Simulation summary

Q: What does DFT (r2SCAN) give for CrVO3 [R3c] (+3% shear strain between [1-100] and [11-20])?
A: The near-Fermi-level density of states (DOS, window half-width ≈ 0.2 eV) is 0.276 states/eV per atom, the spin polarisation in the vicinity of the Fermi level is -100 % and the largest local spin magnetic moment μ_spin is 2.279 μB.

Q: What does PET-OMat-S (machine-learned potential) give for rhombohedral ordered Ge₀.₁₂₅Si₀.₈₇₅ [R3m] (at the lattice parameters of SnSi₇) (remark: without LO-TO splitting)?
A: The highest Γ-point phonon frequency is 469 cm-1.